{"compound": "gas-phase reaction AlHBr2 → AlHBr + Br", "method": "rev-vdW-DF2//PBE0-D3(BJ)", "remark": "not checked against measurements", "ΔH_298K of reaction [kJ/mol]": 401.7}
{"compound": "gaseous InMe2(NCO)⁺", "system": "doublet, cation of: (isocyanato)dimethylindium", "method": "ωB97X-D3(BJ)", "ZPVE [eV]": 2.261}
{"compound": "reaction Mo(CO)₃(NH₃)(g) → Mo(CO)₃(g) + NH₃(g)", "method": "B2GP-PLYP-D3(BJ)//ωB97X-D3(BJ)", "remark": "not checked against measurements", "bond dissociation energy at 0 K [eV]": 1.37}
{"compound": "PCl₃ adsorbate on a clean NiSi(010) substrate, space group Pnma (No. 62, standard setting), b shortest", "system": "coverage 0.89 per nm², intact", "method": "rev-vdW-DF2", "remark": "not checked against measurements; may include a relaxation of the slab itself; the thin slab distorts; the surface is metastable, as it has a lower form; at best metastable, as a reacted form is lower in r2SCAN+rVV10", "E_slab+ads − E_slab − E_ads,free [eV]": -2.11}
{"compound": "gas-phase dissociative electron attachment e⁻ + La(OMe)2 → La(OMe)⁻ + OCH3", "method": "ωB97M-V//ωB97X-D3(BJ)", "remark": "not checked against measurements", "thermochemical reaction threshold ΔE(0 K) [eV]": 4.21}
{"compound": "Pca2_1 Hf₀.₅Zr₀.₅O₂ (100) slab in vacuum (3 cation layers)", "system": "polar axis c, Hf and Zr in alternate planes, bare, faces named by its polarization as cut", "method": "HSE06 on r2SCAN+rVV10 geometries", "remark": "not checked against measurements; the film left that phase as it relaxed, and what it became depends on the search; the k-mesh can miss a band edge", "surface ionization energy at the positive end of the polarization [eV]": 8.30, "ionization energy of the negative polar surface [eV]": 8.30, "EA (positive polar face) [eV]": 3.05, "electron affinity (negative polarization face) [eV]": 3.04, "calculated bandgap energy (counting any surface states) [eV]": 5.26}
{"compound": "adsorbed SO₂ on clean RuAl(110)", "system": "coverage 1.00 per nm², intact", "method": "rev-vdW-DF2", "minimum S-Ru distance between adsorbate S and surface Ru [Å]": 2.26}
{"compound": "gas-phase ZnCl₂···AlH(CH₃)₂ adduct formed prior to ligand exchange to ZnHCl and Al(CH₃)₂Cl", "system": "singlet", "method": "ωB97M-V//ωB97X-D3(BJ)", "remark": "not checked against measurements", "relative enthalpy ΔH at 298 K (isolated reactants taken as zero) [kJ/mol]": -90.7}
{"compound": "F* on Ge(100)-(2×1) (1 SH + 1 H per dimer, all SH on the same side of the row)", "system": "coverage 0.78 per nm²", "method": "RPBE-D3//r2SCAN+rVV10", "remark": "not checked against measurements; a bond of the surface opens", "E_slab+ads − E_slab − E_ads,free [eV]": -3.34, "E_ads (vs. ½ F₂) [eV]": -2.36}
{"compound": "N_O defect in a-In-Ga-O (In/Ga = 1/1)", "system": "charge -1, as a nitride ion, with N bonded to Ga at 1.87 Å, Ga at 1.88 Å, In at 2.15 Å, In at 2.36 Å", "method": "r2SCAN", "remark": "a learned potential made the glass", "maximum harmonic wavenumber ν̃_max of the defect atoms, host held fixed [cm⁻¹]": 701, "q_Bader of that N [e]": -1.62}
{"compound": "CInTi₂ MAX phase", "system": "r2SCAN structure", "method": "r2SCAN + spin-orbit coupling", "areal ballistic conductance for transport normal to the (0001) plane [×10¹⁵ S/m²]": 0.139, "areal ballistic conductance for transport normal to the (10-10) plane [×10¹⁵ S/m²]": 0.465, "areal ballistic conductance for transport normal to the (11-20) plane [×10¹⁵ S/m²]": 0.436, "areal ballistic conductance for transport normal to the (10-11) plane [×10¹⁵ S/m²]": 0.459}
{"compound": "amorphous mixed oxide of indium, gallium and zinc in the atomic proportions 2:1:2", "system": "O atom (bonded to 1 In, 1 Ga and 2 Zn; 3.85 Å from the defect) at interstitial H (charge -1; as a hydroxyl; nearest metals Zn at 2.6 Å, In at 2.7 Å, In at 2.7 Å, In at 2.8 Å and Zn at 3.0 Å)", "method": "r2SCAN", "remark": "not checked against measurements; a learned potential made the glass; metals trap two of the electrons, and in HSE06 such forms are almost never as stable as charge +1; includes a lasting rearrangement of the glass; without the cell's charged background, about 0.2 eV higher per unit of positive charge; with the core hole its sign may differ", "initial-state O 1s core-level binding energy shift relative to the O average in the defect-free film [eV]": 0.41, "initial-state contribution to the O 1s binding energy shift, referenced to the same atom with no defect present [eV]": 0.03}
{"compound": "glassy Ga₂O₃", "system": "Ga atom (bonded to 5 O; to 4 O without the defect; 3.42 Å from the defect) at an O vacancy holding one H (charge +1; as H on metal; the missing O was bonded to 3 Ga; nearest metals Ga at 1.8 Å, Ga at 2.0 Å, Ga at 2.3 Å, Ga at 3.1 Å and Ga at 3.2 Å)", "method": "r2SCAN", "remark": "not checked against measurements; a learned potential made the glass; without the cell's charged background, about 0.2 eV higher per unit of positive charge; with the core hole its sign may differ", "initial-state Ga 1s core-level binding energy shift relative to the Ga average in the defect-free film [eV]": 0.33, "initial-state contribution to the Ga 1s binding energy shift, referenced to the same atom with no defect present [eV]": -0.34}
{"compound": "cubic AsB", "space_group": "F-43m, #216", "system": "lithium in an interstitial position, charge +1, no free-carrier scattering, 1e20 defects/cm³, 300 K, relaxation-time approximation", "method": "HSE06 (partly with r2SCAN force constants) + T-matrix and Boltzmann transport", "remark": "the same calculation in r2SCAN missed its lab check on dopants that give free carriers", "frequency below which phonons contribute 50% of κL [THz]": 4.3, "phonon MFP at 50% thermal conductivity accumulation [nm]": 430}
{"compound": "H atom transfer from adsorbed CCHC to the Al-terminated Al₃Ta(110) surface, leaving CCC*", "method": "r2SCAN+rVV10//rev-vdW-DF2", "remark": "not checked against measurements", "energy change of the surface reaction, each species adsorbed on its own [eV]": -0.03}
{"compound": "amorphous mixed oxide of indium, gallium and zinc in the atomic proportions 5:1:3", "system": "O atom (neighbours Zn at 1.97 Å (which has 4 O), Zn at 2.03 Å (4 O), In at 2.14 Å (5 O), In at 2.19 Å (5 O)), defect-free, quenched sample 3, 1 eV broadening, energy scale calibrated to ZnO's measured peak", "method": "r2SCAN with half a core hole", "remark": "not checked against measurements; a learned potential made the glass", "O K-edge XANES peak height (absolute cross section, peak 1 of 3) [Mb]": 1.04, "maximum cross-section σ_max of O K-edge absorption peak 2 of 3 [Mb]": 0.81, "oxygen K-edge X-ray absorption cross section at peak 3 of 3 [Mb]": 0.48}
{"compound": "hydroxylated (-111) face of monoclinic-phase HfO₂ with singly coordinated OH at 2.3 nm⁻² and bridging OH at 2.3 nm⁻²", "system": "band of the bend of OH bonded to two Hf (mixed with the W-O stretch of O bonded to W; the highest in wavenumber of 4 such; one mode per cell) at the reacting site after the step O-H* + WF6 → O-WF5* + HF, 1.3 nm² cell", "method": "r2SCAN+rVV10", "remark": "the product may have lower forms", "participation of the named motion in the band [%]": 78}
{"compound": "a free-standing (101) film of 8 cation layers cut from polar orthorhombic (Pca21) ZrO2", "system": "polar axis c, with 1 × (O replaced by N on the positive face and O replaced by F on the negative face) per 37 Å² cell", "method": "r2SCAN+rVV10", "remark": "the same calculation in HSE06 missed its lab check; the k-mesh can miss a band edge", "IP (bulk VBM, P⁺ surface) [eV]": 6.49, "bulk-referenced IP on the negative side of the polarization [eV]": 7.41}
{"compound": "amorphous Ta₂O₅ surface bearing 4.7 OH groups per nm²", "system": "tricarbonyl(1,3-cyclohexadiene)ruthenium adsorbed, 1.27 nm² cell", "method": "r2SCAN+rVV10", "remark": "one patch of a glass that a learned potential made; the slab has a lower form", "adsorption-induced dipole moment per cell, positive if its positive end points away from the surface [e Å]": -0.28, "ZPVE contribution to the adsorption energy [eV]": 0.03, "harmonic entropy change of adsorption, ΔS_ads(250 °C, 1 bar) [J/(mol K)]": -198}
{"compound": "Al", "space_group": "Fm-3m, #225", "system": "under a constant hydrostatic pressure of 8 GPa, in tension along [100], other stresses relaxed, stress and strain counted from the hydrostatic state", "method": "r2SCAN", "true stress in tension at 1% strain [GPa]": 1.36, "true stress in tension at 2.5% strain [GPa]": 3.33, "true stress in tension at 5% strain [GPa]": 6.38, "true stress in tension at 7.5% strain [GPa]": 9.21, "true stress in tension at 10% strain [GPa]": 11.8, "true stress in tension at 12.5% strain [GPa]": 14.0}
{"compound": "Cu₂O(100) surface bearing 5.6 bridging OH groups per nm², representing the native oxide of copper", "system": "reaction C5H7O2* + H* → Hacac at a full inhibitor layer of acetylacetone (enol) (bound by Hacac + OH* → C5H7O2* + H2O; 2.8 per nm²), 1.43 nm² cell", "method": "r2SCAN+rVV10", "remark": "the saddle may be that of another motion", "dTS(H–O) of the bond formed in the reaction [Å]": 0.98, "O–H separation at the saddle point for the bond that breaks [Å]": 2.68, "smallest of the 3 scissile oxygen–copper bond distances at the transition state [Å]": 1.94, "longest oxygen–copper distance in the transition state among the 3 such bonds broken in the reaction [Å]": 3.14, "lower limit of the transition-state imaginary frequency [cm⁻¹]": 87, "ZPE contribution to the barrier height [eV]": -0.03}
{"compound": "formation of the SiH₂(CF₃)⁺/H⁻ ion pair (cation rearranged) in electron collisions with free SiH₃(CF₃) molecules", "method": "PBE0-D3(BJ)//ωB97X-D3(BJ)", "remark": "not checked against measurements", "thermochemical reaction threshold ΔE(0 K) [eV]": 10.05}
{"compound": "amorphous In-Zn oxide (In:Zn = 1:5)", "system": "O atom (neighbours Zn at 1.92 Å (which has 4 O), Zn at 1.98 Å (4 O), In at 2.18 Å (6 O), In at 2.20 Å (6 O)), defect-free, quenched sample 1", "method": "HSE06 ΔSCF on r2SCAN geometries", "remark": "not checked against measurements; a learned potential made the glass", "O 1s XPS binding energy shift vs. the mean over O atoms in the defect-free film [eV]": -0.23}
{"compound": "hole-induced peroxide defect (self-trapped holes, net charge +2) in amorphous In-Ga-Zn oxide of atomic ratio In:Ga:Zn = 10:1:1", "system": "on atoms within a few Å of an O site at the top of the valence band, originally bonded to Ga at 1.89 Å, In at 2.10 Å, In at 2.25 Å, In at 2.38 Å", "method": "DD-PBE0", "remark": "a learned potential made the glass; not checked against measurements, and a related check on crystals missed; one site in one model; includes a lasting rearrangement of the glass", "(+2/0) charge transition level below the CBM [eV]": 1.50, "(+2/0) charge transition level above the VBM [eV]": 1.35}
{"compound": "the gas-phase dissociative ionization e⁻ + SiHEt2 → SiHEt⁺ + C2H5 + 2 e⁻", "method": "PBE0-D3(BJ)//ωB97X-D3(BJ)", "remark": "not checked against measurements", "thermochemical reaction threshold ΔE(0 K) [eV]": 10.52}
{"compound": "Si₂W", "space_group": "I4/mmm, #139", "system": "cobalt impurity atoms dissolved, rich limits set by the pure elements or spontaneous vacancies, ignoring other compounds", "method": "r2SCAN", "remark": "this method missed its lab check; may not be converged with the cell's size; the lone guest isn't fully relaxed; this route is in doubt", "equilibrium activation energy for diffusion by the W vacancy mechanism, relative to its most stable site (W-rich limit) [eV]": 10.35, "Q (V_Si mechanism, equilibrium, W-rich, from the most stable site) [eV]": 2.18, "Q (V_W mechanism, equilibrium, Si-rich, from the most stable site) [eV]": 8.99, "equilibrium activation energy for diffusion by the Si vacancy mechanism, relative to its most stable site (Si-rich limit) [eV]": 3.62}
{"compound": "MnCl₂ surface with (10-14) orientation", "system": "reaction Mn(CH3)* + Cl* → Mn vacancy + MnCl(CH3)(g) at a top Mn atom (originally bonded to 5 Cl), 1.58 nm² cell", "method": "ωB97M-V//r2SCAN+rVV10", "remark": "not checked against measurements", "etch product desorption energy [eV]": 2.48}
{"compound": "the transition state of the gas-phase reaction SiCl3(CH2CH2CH3) + cyclo[OSiH2OSiH2OSiH2] → SiCl2(CH2CH2CH3)(OSiH2OSiH2OSiH2Cl)", "system": "singlet path; second reactant: a molecular model of a siloxane ring of three Si; surface modeled: silica", "method": "ωB97X-D3(BJ)", "breaking Si–Cl bond length [Å]": 2.99, "Si–Cl Mayer BO (bond being broken)": 0.14, "breaking Si–O bond length [Å]": 2.00, "Si–O Mayer BO (bond being broken)": 0.48, "r_Si–O (forming bond) [Å]": 1.70, "BO_Mayer(Si–O) of the forming bond": 0.93}
{"compound": "CuInP2S6-type monolayer of CuInP2Se6 at the transition state of uniform polarization reversal", "system": "the polar form is taken with its dipole pointing up, doped by two symmetric gates, carriers at 300 K, atoms held fixed", "method": "r2SCAN+rVV10", "remark": "not checked against measurements", "electronic free energy relative to its polar form with 10×10¹³ holes per cm² [meV per 10-atom cell]": -63.02, "electronic free energy relative to its polar form with 3×10¹³ holes per cm² [meV per 10-atom cell]": 56.53, "electronic free energy relative to its polar form with 1×10¹³ holes per cm² [meV per 10-atom cell]": 95.48, "electronic free energy relative to its polar form with no carriers [meV per 10-atom cell]": 115.50, "electronic free energy relative to its polar form with 1×10¹³ electrons per cm² [meV per 10-atom cell]": 113.91, "electronic free energy relative to its polar form with 3×10¹³ electrons per cm² [meV per 10-atom cell]": 108.73}
{"compound": "gaseous Mo(CH3O)(OH)Cl2", "method": "ωB97X-D3(BJ)", "dipole moment μ [D]": 2.78}
{"compound": "interstitial O in amorphous InGaZnO4", "system": "at a site where it rests at charge 0 as a peroxide ion, with O bonded to Zn at 1.97 Å, Zn at 2.02 Å, In at 2.52 Å, and O bonded to Ga at 1.92 Å, In at 2.23 Å", "method": "HSE06", "remark": "a learned potential made the glass; not checked against measurements, and a related check on crystals missed; the RPA puts such levels lower in energy; one site in one model", "(0/−2) charge transition level below the CBM [eV]": 0.80}
{"compound": "wurtzite AlN", "space_group": "P63mc", "system": "interstitial Ni, charge +2, 2 unpaired electrons, no free-carrier scattering, 1e20 defects/cm³", "method": "PBEsol (partly with r2SCAN force constants) + T-matrix and Boltzmann transport", "remark": "the same calculation in r2SCAN missed its lab check on dopants that give free carriers; the defect's scattering is probably a little low; leaves out scattering by the defect's spin or reorientation", "mode-averaged phonon-defect scattering rate at 2 THz with only the interatomic force constants (IFCs) perturbed [ns⁻¹]": 0.15, "mode-averaged phonon-defect scattering rate at 3 THz with only the interatomic force constants (IFCs) perturbed [ns⁻¹]": 0.90, "mode-averaged phonon-defect scattering rate at 4 THz with only the interatomic force constants (IFCs) perturbed [ns⁻¹]": 3.2, "mode-averaged phonon-defect scattering rate at 6 THz with only the interatomic force constants (IFCs) perturbed [ns⁻¹]": 69, "mode-averaged phonon-defect scattering rate at 8 THz with only the interatomic force constants (IFCs) perturbed [ns⁻¹]": 110, "mode-averaged phonon-defect scattering rate at 12 THz with only the interatomic force constants (IFCs) perturbed [ns⁻¹]": 140}